compound  space group  system  method  result
tetragonal BaIn2Te4  No. 97  -  DFT-HSE06  theoretical max. energy gap near EF 1.618 eV; theoretical gap between the highest occupied and lowest unoccupied levels 1.618 eV
monoclinic Ta2NbMo2S10  No. 8  freestanding sheet, 2-layer  rVV10  cleaving energy 0.50 J m⁻²
Ti2TaZn6  P6/mmm  neutral Ti vacancy, 27-atom cell, from the pure elements  r2SCAN+SOC  E_f 2.13 eV
Pt3Te8  R-3  -  DFT-PBEsol  elastic modulus C33 142.2 GPa; elastic modulus C44 43.46 GPa; Poisson's ratio (Voigt–Reuss–Hill average) 0.285; polycrystalline longitudinal sound velocity 3.517 km/s; vt (polycrystal) 1.929 km/s; elastic-constant Debye temperature TD 220.4 K
cubic CaMgAgGa  No. 216  (110) facet, 12.2 Å thick  HSEsol  work function Φ 3.45 eV
monoclinic Ti3Nb2C4  No. 12  (001) facet, 13.1 Å thick  DFT-PBEsol  density of electronic states g(E) within roughly 0.2 eV on either side of the Fermi level 0.531 states/eV per atom
monoclinic NiV2Se4  No. 12  (010) facet, 5.0 Å thick  DFT-HSE06  work function Φ 5.28 eV
rhombohedral Sc4RhPd2Ag  No. 166  (10-10) facet, 6.7 Å thick  SevenNet-0 (machine-learned potential)  E_surf 1.07 J m⁻²
monoclinic ordered Sn0.5Si0.3Ge0.2  No. 8  -  GFN1-xTB (tight binding)  energy relative to the composition-weighted average of SnGe and SnSi in their Cm forms -52.79 meV/atom
monoclinic Hf4Co2Ni2SiGe7  No. 8  -  DFT-r2SCAN  density 10.13 g cm⁻³; ⟨dNN⟩ 2.463 Å; unit-cell parameter a 11.21 Å; unit cell dimension b 7.668 Å; c-axis lattice parameter 6.366 Å; ∠(a, c) of the conventional cell 117.1 °
RaTe  Fm-3m  (110) surface, 12.6 Å film  DFT-r2SCAN  E_vac − E_CBM 2.18 eV
rhombohedral Hf2ZnC  No. 166  (11-20) facet, 9.7 Å thick  DFT-PBEsol  density of electronic states g(E) within roughly 0.2 eV on either side of the Fermi level 0.668 states/eV per atom